Calculated properties

At the HSE06 level, Cu replacing Zn (CuZn) (site 3 of 5) in Be$_5$Zn$_5$S$_8$Te$_2$ (space group Cm, no. 8) (1 in 10) (remark: doubtful) shows a total spin magnetic moment of the cell of 0.000 Bohr magnetons and a highest spin magnetic moment among all atomic sites of 0.197 Bohr magnetons.
At the r2SCAN level, PdAu$_8$ (space group I4/mmm, no. 139) shows an atomic volume of 17.2 Å3/atom.
According to HSE06, a neutral Te interstitial (Te$_{i}$) in Y$_5$Ni$_2$Te (space group Fmmm, no. 69) (32-atom cell, from the pure elements) (remark: doubtful: it includes the strain energy of another functional's geometry) has a formation energy of -1.08 eV.
According to BLYP, D019 WIr$_3$(0001) (4.4 Å film) has an E$_{vac}$ − E$_F$ of 4.89 eV.
At the r2SCAN level, Cr$_3$Si$_4$(110) (space group I4/mmm, no. 139) (10.7 Å film) shows an E$_{vac}$ − E$_F$ of 4.44 eV.
According to PBEsol, Zr replacing Ti (ZrTi) in TiW$_7$ (space group P$\bar{4}$m2, no. 115) (1 in 4) has a substitution energy E$_{sub}$ of 0.72 eV.
At the r2SCAN+rVV10 level, an ultrathin sheet of Sn$_2$O$_3$ (space group R$\bar{3}$, no. 148) (1 layer) shows a hole effective mass (harmonic mean over directions) of 1.243 m_0.
According to r2SCAN, the (11-20) surface of Ba2Ga3Si (space group P-6m2) (6.5 Å film) has a DOS within ~0.2 eV of E$_F$ of 0.675 states/eV per atom.
According to PBEsol, the (10-10) surface of Tl2ZrF6 (space group P-3m1) (5.3 Å film) has a surface energy per unit area of 0.13 J m-2.
According to PBEsol, a neutral N interstitial (N$_{i}$) in MgZr$_3$N (space group Cmcm, no. 63) (30-atom cell, from the pure elements) has a formation energy of -2.93 eV.
According to HSE06, the (110) surface of HfWO4 (space group I41md) (9.6 Å film) (remark: doubtful: it includes the strain energy of another functional's geometry) has a surface energy per unit area of 1.14 J m-2.
At the MACE-MPA-0 (machine-learned potential) level, GaPbIO$_6$ (space group P312, no. 149) shows a G$_H$ of 40.71 GPa, an E$_{Hill}$ of 104.9 GPa, an elastic stiffness constant C$_{11}$ of 180.3 GPa, an elastic stiffness constant C$_{12}$ of 85.69 GPa, an elastic stiffness constant C$_{13}$ of 40.87 GPa and an elastic stiffness constant C$_{33}$ of 99.12 GPa.